We ran r2SCAN+rVV10 on a surface O atom (bonded to Ru, and to Si of the adsorbate; 0.8 Å above the adsorbate-free surface's top heavy atom) beside reacted SiH2I2 (split into HISi (on O and Ru), H (on Ru) and I (on Ru)) on Ru(0001) surface with a 1/4 ML p(2×2) oxygen adlayer in hcp hollow sites (adsorbed at a surface density of 0.99 × 10¹⁴ per cm²) (remark: other products may be lower) and found that its oxygen–ruthenium bond length is 2.05 Å and its surface–adsorbate O–Si bond length is 1.62 Å.